[r²SCAN+U] Ni6O7 [#2]: mean phonon frequency (Ni) = 250 cm-1, mean phonon frequency (O) = 432 cm-1
[DFT (r2SCAN)] Sr2TeF2 [I4/mmm]: mean phonon frequency (Sr) = 126 cm-1, mean phonon frequency (Te) = 84 cm-1, mean phonon frequency (F) = 249 cm-1
[DFT (r2SCAN)] barium thiocyanate [#15]: mean phonon frequency (Ba) = 85 cm-1, mean phonon frequency (C) = 748 cm-1, mean phonon frequency (N) = 536 cm-1, mean phonon frequency (S) = 217 cm-1
[r²SCAN+U] MgV2O10P2 [#14]: mean phonon frequency (Mg) = 321 cm-1, mean phonon frequency (V) = 348 cm-1, mean phonon frequency (P) = 646 cm-1, mean phonon frequency (O) = 510 cm-1
[DFT (r2SCAN)] scandium oxysulphide [#194]: mean phonon frequency (Sc) = 266 cm-1, mean phonon frequency (O) = 436 cm-1, mean phonon frequency (S) = 263 cm-1
[r²SCAN+U] NbCoLaCaO6 [#7]: mean phonon frequency (Ca) = 196 cm-1, mean phonon frequency (La) = 127 cm-1, mean phonon frequency (Co) = 206 cm-1, mean phonon frequency (Nb) = 255 cm-1, mean phonon frequency (O) = 397 cm-1
[DFT (r2SCAN)] KSmP2S6 [P21]: mean phonon frequency (K) = 98 cm-1, mean phonon frequency (Sm) = 102 cm-1, mean phonon frequency (P) = 416 cm-1, mean phonon frequency (S) = 240 cm-1
[DFT (r2SCAN)] CdK2P2O7 [#15]: mean phonon frequency (K) = 130 cm-1, mean phonon frequency (Cd) = 126 cm-1, mean phonon frequency (P) = 633 cm-1, mean phonon frequency (O) = 491 cm-1
[r²SCAN+rVV10] MgCl2·H2O [#62]: mean phonon frequency (Mg) = 260 cm-1, mean phonon frequency (O) = 390 cm-1, mean phonon frequency (H) = 1615 cm-1, mean phonon frequency (Cl) = 172 cm-1
[DFT (r2SCAN)] Ba2ScO3F [I4mm]: mean phonon frequency (Ba) = 105 cm-1, mean phonon frequency (Sc) = 303 cm-1, mean phonon frequency (O) = 345 cm-1, mean phonon frequency (F) = 194 cm-1
[DFT (r2SCAN)] ferroelectric lithium metatantalate: mean phonon frequency (Li) = 336 cm-1, mean phonon frequency (Ta) = 178 cm-1, mean phonon frequency (O) = 451 cm-1
[r²SCAN+U] divanadium trioxide [#2]: mean phonon frequency (V) = 284 cm-1, mean phonon frequency (O) = 451 cm-1
[DFT (r2SCAN)] Zn2EuAs2 [#164]: mean phonon frequency (Eu) = 89 cm-1, mean phonon frequency (Zn) = 128 cm-1, mean phonon frequency (As) = 159 cm-1
[DFT (r2SCAN)] AgIn(SO4)2 [C2/m]: mean phonon frequency (Ag) = 70 cm-1, mean phonon frequency (In) = 164 cm-1, mean phonon frequency (S) = 682 cm-1, mean phonon frequency (O) = 505 cm-1
[DFT (r2SCAN)] Pt2FeO6 [#162]: mean phonon frequency (Fe) = 176 cm-1, mean phonon frequency (Pt) = 197 cm-1, mean phonon frequency (O) = 469 cm-1
[DFT (r2SCAN)] K3MoO7P [#12]: mean phonon frequency (K) = 129 cm-1, mean phonon frequency (Mo) = 278 cm-1, mean phonon frequency (P) = 627 cm-1, mean phonon frequency (O) = 461 cm-1